Calculated properties

crystal & case & method & remark & reaction energy for uptake of the ligand [eV] \\
\hline
fluorinated α-Al2O3(0001), with 10.2 F per nm² & reaction Al* + F* + SiCl4(g) → AlCl* + SiFCl3(g) at a top Al atom (originally bonded to 3 F and 3 O), in a rebuilt form of the surface, 1.37 nm² cell & ωB97M-V//r2SCAN+rVV10 & not checked against measurements; the surface has many rebuilt forms, and lower ones may exist & -0.52 \\
chlorinated m-HfO$_2$(-111) with 9.2 Cl/nm² & reaction Hf(CF3COO)3* + Cl* + CF3COOH(g) → Hf(CF3COO)4* + HCl(g) at a top Hf atom (originally bonded to 4 O and 3 Cl), periodic surface cell, 1.31 nm² in area & RPBE//r2SCAN+rVV10 & not checked against measurements; includes the strain of a crowded layer; may include a rearrangement of the surface & 0.36 \\
(110) facet of MgF$_2$ & reaction Mg* + F* + C2H6(g) → Mg(C2H5)* + HF(g) at a top Mg atom (originally bonded to 5 F), periodic surface cell, 1.58 nm² in area & RPBE//r2SCAN+rVV10 & not checked against measurements & 3.88 \\
GaF$_3$(01-12) + 1 GaF$_3$ unit & reaction Ga* + F* + Si(CH3)3(OCH3)(g) → Ga(OCH3)* + SiF(CH3)3(g) at the added Ga atom (originally bonded to 6 F), periodic surface cell, 2.01 nm² in area & r2SCAN+rVV10 & not checked against measurements; a state may be metastable & -0.95 \\
CaF2(111) & reaction Ca* + F* + HI(g) → CaI* + HF(g) at a top Ca atom (originally bonded to 7 F), 1.52 nm² cell & RPBE//r2SCAN+rVV10 & not checked against measurements & 0.12 \\
β-ZrF4(100) & reaction Zr(dmae)2* + F* + Hdmae(g) → Zr(dmae)3* + HF(g) (dmae = 2-dimethylaminoethoxide) at a top Zr atom (originally bonded to 6 F), 1.54 nm² cell & rev-vdW-DF2//r2SCAN+rVV10 & not checked against measurements; a state may be metastable & 0.44 \\
(111) facet of CdF$_2$ & reaction Cd* + F* + HNMe2(g) → Cd(NMe2)* + HF(g) at a top Cd atom (originally bonded to 7 F), periodic surface cell, 1.50 nm² in area & rev-vdW-DF2//r2SCAN+rVV10 & not checked against measurements; a state may be metastable & 0.87 \\
six-coordinate site of α-AlF$_3$(01-12) & reaction Al* + TMEDA(g) → Al(TMEDA)* (TMEDA = tetramethylethylenediamine) at a top Al atom (originally bonded to 6 F), periodic surface cell, 1.92 nm² in area & rev-vdW-DF2//r2SCAN+rVV10 & not checked against measurements & -2.49 \\
(0001) facet of LaF$_3$ & reaction La(acnac)2* + F* + Hacnac(g) → La(acnac)3* + HF(g) (acnac = 4-iminopent-2-en-2-olate) at a top La atom (originally bonded to 9 F), periodic surface cell, 1.33 nm² in area & ωB97M-V//r2SCAN+rVV10 & not checked against measurements; a state may be metastable; crowded by its periodic images & 1.18 \\
fluorinated (110) face of rutile-phase SnO$_2$ carrying 9.3 fluorine atoms per square nanometer & reaction Sn* + F* + SiI4(g) → SnI* + SiFI3(g) at a top Sn atom (originally bonded to 5 O and 1 F), periodic surface cell, 1.29 nm² in area & r2SCAN+rVV10 & not checked against measurements; sensitive to the slab's thickness & -1.01 \\
bare hexagonal La2O3(0001) & reaction La(CH3COO)2* + CH3COOH(g) → La(CH3COO)3* + H* (on O) at a top La atom (originally bonded to 6 O), 1.20 nm² cell & ωB97M-V//r2SCAN+rVV10 & not checked against measurements; a state may be metastable & -2.37 \\
sixfold-coordinated site on ScF$_3$(100) & reaction Sc* + F* + SiI4(g) → ScI* + SiFI3(g) at a top Sc atom (originally bonded to 6 F), periodic surface cell, 1.62 nm² in area & HSE06-D3(BJ)//r2SCAN+rVV10 & not checked against measurements & -0.30 \\
GaN(0001):F (3 F per 4 top Ga) & reaction Ga* + F* + SiI4(g) → GaI* + SiFI3(g) at a top Ga atom (originally bonded to 3 N and 3 F), periodic surface cell, 1.40 nm² in area & r2SCAN+rVV10 & not checked against measurements; the polar slab has an unscreened field & -1.44 \\
F-covered monoclinic ZrO$_2$(-111), 18.0 F atoms/nm² & reaction Zr(C2H5)3* + F* + Zn(C2H5)2(g) → Zr(C2H5)4* + ZnF(C2H5)(g) at a top Zr atom (originally bonded to 6 F; already out on the surface, 6.4 Å from its lattice site), on a reconstructed surface, cell area 1.33 nm² & RPBE//r2SCAN+rVV10 & not checked against measurements; includes a rearrangement of the surface; the surface has many rebuilt forms, and lower ones may exist; the surface is metastable, as it has a lower form & 1.96 \\
fluorinated bixbyite Y2O3(111), with 3.1 F per nm² & reaction YH* + F* + H2(g) → YH2* + HF(g) at a top Y atom (originally bonded to 3 O and 3 F), 1.94 nm² cell & HSE06-D3(BJ)//r2SCAN+rVV10 & not checked against measurements & 2.24 \\
(10-10) facet of LaCl$_3$ & reaction La(CH3COO)2* + Cl* + CH3COOH(g) → La(CH3COO)3* + HCl(g) at a top La atom (originally bonded to 8 Cl), periodic surface cell, 1.96 nm² in area & RPBE//r2SCAN+rVV10 & not checked against measurements & 0.51 \\
SnF4(001) & reaction Sn(C2H5)* + F* + Zn(C2H5)2(g) → Sn(C2H5)2* + ZnF(C2H5)(g) at a top Sn atom (originally bonded to 6 F), 1.65 nm² cell & r2SCAN+rVV10 & not checked against measurements; a state may be metastable & 0.59 \\
NiO(100) at zero adsorbate coverage & reaction Ni* + Htfac(g) → Ni(tfac)* + H* (on O) (tfac = trifluoroacetylacetonate) at a top Ni atom (originally bonded to 5 O), periodic surface cell, 1.38 nm² in area & HSE06-D3(BJ)//r2SCAN+rVV10 & not checked against measurements & -1.42 \\
(111) facet of SrF$_2$ & reaction Sr* + PMe3(g) → Sr(PMe3)* at a top Sr atom (originally bonded to 7 F), periodic surface cell, 1.29 nm² in area & r2SCAN+rVV10 & not checked against measurements & -0.54 \\
(110) facet of CuCl & reaction Cu* + PMe3(g) → Cu(PMe3)* at a top Cu atom (originally bonded to 3 Cl), periodic surface cell, 1.60 nm² in area & r2SCAN+rVV10 & not checked against measurements; the whole slab distorted, so it may not be the real surface & -1.67 \\
clean bixbyite Sc$_2$O$_3$(111) & reaction Sc(CF3COO)2* + CF3COOH(g) → Sc(CF3COO)3* + H* (on O) at a top Sc atom (originally bonded to 5 O), periodic surface cell, 1.67 nm² in area & r2SCAN+rVV10 & not checked against measurements; a state may be metastable & -2.41 \\
amorphous-state ZrF$_4$ & reaction ZrBr2* + F* + SiBr4(g) → ZrBr3* + SiFBr3(g) at a top Zr atom (originally bonded to 6 F), periodic surface cell, 1.39 nm² in area & r2SCAN+rVV10 & not checked against measurements; a state may be metastable; one site of one small amorphous model & 0.29 \\
(10-14) facet of MnCl$_2$ & reaction Mn(CF3COO)* + Cl* + CF3COOH(g) → Mn(CF3COO)2* + HCl(g) at a top Mn atom (originally bonded to 5 Cl), periodic surface cell, 1.58 nm² in area & ωB97M-V//r2SCAN+rVV10 & not checked against measurements & 0.16 \\
amorphous-state HfOF$_2$ & reaction Hf(acac)* + F* + Hacac(g) → Hf(acac)2* + HF(g) at a top Hf atom (originally bonded to 6 F), periodic surface cell, 1.39 nm² in area & HSE06-D3(BJ)//r2SCAN+rVV10 & not checked against measurements; a state may be metastable; one site of one small amorphous model & -0.40 \\
ZnF$_2$(110) + 1 ZnF$_2$ unit & reaction Zn(Me2amd)* + F* + H(Me2amd)(g) → Zn(Me2amd)2* + HF(g) (Me2amd = N,N'-dimethylacetamidinate) at the added Zn atom (originally bonded to 5 F), periodic surface cell, 1.65 nm² in area & rev-vdW-DF2//r2SCAN+rVV10 & not checked against measurements & -0.36 \\
clean TiO$_2$(110) (rutile) & reaction Ti(SCH3)2* + CH3SH(g) → Ti(SCH3)3* + H* (on O) at a top Ti atom (originally bonded to 5 O), periodic surface cell, 1.15 nm² in area & RPBE//r2SCAN+rVV10 & not checked against measurements; a state may be metastable; sensitive to the slab's thickness & 0.04 \\
(001) facet of CuCl$_2$ & reaction Cu* + Cl* + Hdmae(g) → Cu(dmae)* + HCl(g) (dmae = 2-dimethylaminoethoxide) at a top Cu atom (originally bonded to 4 Cl), periodic surface cell, 1.67 nm² in area & HSE06-D3(BJ)//r2SCAN+rVV10 & not checked against measurements; a lower magnetic state may exist & 0.28 \\